Calculated properties

crystal; symmetry; system; theory; result
Fe3Co2; I4/mmm; -; PBEsol+SOC; "near-Fermi-level density of states (DOS, window half-width ≈ 0.2 eV) 0.867 states/eV per atom; highest spin magnetic moment among all atomic sites 2.529 μB; highest atom-resolved orbital moment mL in absolute value 0.071 μB"
γ′-AlCo3; -; -; r2SCAN meta-GGA; "near-Fermi-level density of states (DOS, window half-width ≈ 0.2 eV) 0.560 states/eV per atom; avg. Fermi velocity vF 3.205 10⁵ m/s; spin polarization ratio near the Fermi energy -36.86 %; highest spin magnetic moment among all atomic sites 1.589 μB"
Co5Ge; Cmmm; -; GGA-PBEsol; "near-Fermi-level density of states (DOS, window half-width ≈ 0.2 eV) 1.226 states/eV per atom; spin polarization ratio near the Fermi energy -48.42 %; highest spin magnetic moment among all atomic sites 1.354 μB; MCA energy (positive for easy-axis anisotropy) 0.005 meV/atom; magnetocrystalline anisotropy energy per unit volume (positive values favor an easy axis) 0.074 MJ/m³; M_orb for the most magnetic atomic species 0.053 μB"
Ti3Nb; Pmmn; shear strain of +2.25% between the [100] and [010] directions; TM; near-Fermi-level density of states (DOS, window half-width ≈ 0.2 eV) 1.282 states/eV per atom